{"compound": "WCo", "space_group": "R3̄m, No. 166", "method": "SevenNet-l3i5 (machine-learned potential)", "volume [Å3/atom]": 13.4}
{"compound": "ordered Hf₀.₅Zr₀.₅O₂", "space_group": "C2/m, No. 12", "system": "-0.5% (010) biaxial strain", "method": "DFT-PBE", "volume [Å3/atom]": 11.0}